First-principles data

We ran r2SCAN+rVV10 on a CuInP2S6-type monolayer of CuLaP2S6 (in a form with the mobile ion in the middle plane, moved towards the other metal, on the polar form's lattice) (remark: not checked against measurements) and found that its relative energy (polar phase taken as zero) is 251.51 meV per 10-atom cell.
When the reaction Rh(acac)3(g) + 15/16 Si2H6(g) → Rh(s) + 15/8 SiH3OC(CH3)(CHC(CH3)(O))(g) + 9/8 CHCOH(g) + 1.406 C2H4(g) + 9/16 CO2(g) (acac: acetylacetonate) is calculated with ωB97M-V with measured sublimation enthalpies (remark: this method missed its lab check), the enthalpy of reaction at 298 K is 2.30 eV.
When a Cl_O center in rutile SnO2 in P4_2/mnm, no. 136 (charge +1, no free-carrier scattering, 1e20 defects/cm³, averaged over directions) is calculated with HSE06 (partly with r2SCAN force constants) + T-matrix and Boltzmann transport (remark: the same calculation in r2SCAN missed its lab check on dopants that give free carriers; the defect's scattering is probably a little low; rough, as an atom is too loosely held to be harmonic), the lattice contribution to thermal conductivity at 300 K including boundary scattering with Lb = 20 nm is 10.9 W/(m K), the lattice contribution to thermal conductivity at 300 K including boundary scattering with Lb = 100 nm is 19.9 W/(m K) and the lattice contribution to thermal conductivity at 300 K including boundary scattering with Lb = 1000 nm is 30.8 W/(m K).
We ran DFT-r2SCAN on an In atom (bonded to 5 O; 2.60 Å from the defect) at interstitial H (charge +1; as a hydroxyl; nearest metals In at 2.6 Å, Zn at 2.6 Å, In at 2.6 Å, In at 2.7 Å and In at 3.2 Å) in amorphous indium-zinc oxide (1:1 In:Zn) (remark: such values missed their lab check, which had only other elements; a learned potential made the glass) and found that its C_Q(¹¹⁵In) is -350 MHz and its electric field gradient asymmetry parameter is 0.86.
When ZrO2:Al,Si (antipolar Pbca, Al = 6.25% of cations, Si = 3.12% of cations, compensating V_O = 1.56% of O sites) (stress-free, one quasi-random Zr29Al2SiO63 cell) is calculated with DFT-PBEsol (remark: not checked against measurements; the polar phase is strongly distorted), the energy referenced to the polar Pca21 structure is 18.9 meV per formula unit.
When the reaction Si-O + NH3 → Si-NH2 + H-O of one molecule with one Si-O bond in amorphous phase of Zn2SiO4 (at one 1.63 Å bond picked as typical, with the attacked Si bonded to 4 O, and the leaving O to 1 Si and 2 Zn at angles of 124° and 129° to the bond) is calculated with rev-vdW-DF2 on r2SCAN+rVV10 geometries (remark: barely checked against measurements; a learned potential made the glass; other bonds change too; probably about 0.2 eV too low, to judge by coupled cluster on molecules; the search is unsure in glasses with a metal; the attacked bond doesn't fully break; counted from a lower form of the glass), the barrier height ΔE‡ relative to the infinitely separated molecule and glass is 1.73 eV.
When an O atom (of a hydroxyl; neighbours In at 2.15 Å (which has 6 O), In at 2.16 Å (6 O); H at 0.969 Å; 0.97 Å from the defect) at interstitial H (charge +1; as a hydroxyl; nearest metals In at 2.5 Å, In at 2.6 Å, In at 2.8 Å, Ga at 2.9 Å and In at 3.0 Å) in amorphous indium-gallium oxide (2:1 In:Ga) (1 eV broadening, energy scale calibrated to ZnO's measured peak) is calculated with r2SCAN with a full core hole (remark: not checked against measurements; a learned potential made the glass; includes a lasting rearrangement of the glass), the oxygen K-edge photoabsorption cross section at peak 1 of 3 is 1.31 Mb, the O K-edge XAS peak cross-section (peak 2 of 3) is 0.69 Mb and the O K-edge NEXAFS cross section at the 3rd of 3 maxima is 0.45 Mb.
When the aqueous cleavage, by acid hydrolysis with H3O⁺, of the Al-O bond of Al(OH)2(H2O)-OSi(OH)3 in a cluster model of aluminum silicate (3 further explicit waters, etchant at 1 mol/L, hydrolysis) is calculated with DLPNO-CCSD(T)/CBS//B3LYP-D4 plus ωB97M-V/SMD solvation (remark: this method missed its lab check; the change with temperature is unreliable; the metal has fewer neighbors than in many solids, so may react far more easily than its film; the metal may hold too few waters; ωB97M-V's barriers on metals are below measured ones; forms with a further bridge, which can be much lower, were left out), the log10 of the pseudo-first-order Eyring rate constant per bond in s⁻¹ at 80 °C and 1 mol/L etchant is 5.6.
When the Si_Al–Sc_Al complex in wurtzite AlN (charge 0, spin 1/2, about C1 symmetry, nucleus: Sc with 4 N at 2.05 to 2.13 Å, part of the defect and with the most spin) is calculated with r2SCAN on HSE06 geometries, the N↑ − N↓ in the atom's Voronoi cell is 0.345 electrons.
We ran r2SCAN+rVV10 on a surface O atom (bonded to H and Al, and to Hf of the adsorbate; accepting an H bond from O; level with the adsorbate-free surface's top heavy atom) beside intact adsorbed HfCl4 on Al2O3(1-102) (α phase, hydroxylated, terminal OH: 4.1 nm⁻², bridging OH: 4.1 nm⁻²) (coverage 0.82 per nm²) (remark: a bond of the surface opens) and found that its d(O–H) is 0.97 Å, its d(O–Al) is 1.85 Å, its O–Hf bond length to the adsorbate is 2.18 Å and its H···acceptor distance of the hydrogen bond accepted from O is 2.12 Å.
We ran r2SCAN on HSE06 geometries on B on Ga's site next to Fe on Ga's site in wurtzite GaN in P63mc (charge +1, spin 3, about C1 symmetry, nucleus: Ga with 4 N at 1.94 to 1.96 Å, 3.18 Å from the atom with the most spin) (remark: a state with opposed spins is lower; not HSE06's ground state; the isotropic part lacks core polarization; in a test radical the isotropic part was over 25% off the all-electron value) and found that its isotropic hf interaction constant a of ⁶⁹Ga is 5.95 MHz and its b(⁶⁹Ga) (axial hf term, A∥ = a + 2b) is 1.00 MHz.
When Ga on Sb's site next to interstitial H in zinc-blende GaSb in F-43m (charge -1, Cs but nearly C3v symmetry, local vibrational mode: the 5th highest of 5) is calculated with DFT-r2SCAN, the mode KE fraction on one Ga (1.70 Å from defect H) is 0.35, the fraction of the mode's kinetic energy on a nearby Ga atom (larger contribution of 2 such atoms) is 0.24, the KE(defect H)/KE(mode) is 0.21, the squared amplitude of the normalized mass-weighted eigenvector on a nearby Ga atom (smaller value of 2 such atoms) is 0.12 and the vibration angle of the defect's H atom from a ⟨110⟩ direction is 10 deg.